[r²SCAN+rVV10] ordered ZnIn₀.₇₅Ga₀.₂₅AsTe in Cm, no. 8, (100) surface plane: surface energy = 0.42 J/m2
[r²SCAN] TaZn2Al in P4/mmm, (001) surface: surface energy = 2.05 J/m2
[r²SCAN+U+rVV10] Cu₂TaO₄ in P1̄, no. 2, (111) surface plane: surface energy = 0.79 J/m2
[r²SCAN] La₃NiBi in Pnma, no. 62, (011) surface plane: surface energy = 0.79 J/m2
[r²SCAN] Ba2YNbO6 in Fm-3m, (311) surface: surface energy = 1.34 J/m2
[r²SCAN] SmEr3S6 in P21/m, (20-1) surface: surface energy = 0.79 J/m2
[r²SCAN+rVV10] RbSc₃O₅ in C2/m, no. 12, (512̄) surface plane: surface energy = 0.93 J/m2
[r²SCAN+rVV10] CsCuSc₂S₄ in P2/m, no. 10, (112) surface plane: surface energy = 0.48 J/m2
[r²SCAN] ZrTaC₂ in R3̄m, no. 166, (011̄8) surface plane: surface energy = 1.64 J/m2
[r²SCAN] Sc₂WAl₃ in P4₃32, no. 212, (111) surface plane: surface energy = 1.63 J/m2
[r²SCAN] CaPt₃Ti₄O₁₂ in Im3̄, no. 204, (301) surface plane: surface energy = 1.10 J/m2
[r²SCAN+rVV10] zircon-type LuVO₄ in I4₁/amd, no. 141, (310) surface plane: surface energy = 1.03 J/m2
[r²SCAN] layered perovskite Sr₂MoO₄, (110) surface plane: surface energy = 1.10 J/m2
[r²SCAN] Hf₂IrZn in Fm3̄m, no. 225, (210) surface plane: surface energy = 1.74 J/m2
[r²SCAN] Dy2NiSn6 in Cmmm, (041) surface, no spin: surface energy = 0.89 J/m2
[r²SCAN] NiAg₆Al₂ in I4/mmm, no. 139, (109) surface plane, no spin: surface energy = 1.06 J/m2
[r²SCAN] Zr₃Pd₄P₃ in Pnma, no. 62, (101) surface plane: surface energy = 1.77 J/m2
[r²SCAN] MgZnAl2As2Te2 in P-421m, (110) surface: surface energy = 0.54 J/m2
[r²SCAN] Na4MgWN4 in I222, (110) surface: surface energy = 0.74 J/m2
[r²SCAN] ScWOs in Imma, no. 74, (103) surface plane: surface energy = 2.70 J/m2
[r²SCAN] ZrV₁₇B₃₆ in P6/mmm, no. 191, (101̄0) surface plane: surface energy = 3.14 J/m2
[r²SCAN+rVV10] Li₂MgCl₄ in P4₁22, no. 91, (001) surface plane: surface energy = 0.35 J/m2
[r²SCAN+rVV10] KTl₃Cl₄ in Im3̄m, no. 229, (211) surface plane: surface energy = 0.31 J/m2
[r²SCAN] La₂Ir₂O₇ in Imma, no. 74, (001) surface plane: surface energy = 1.32 J/m2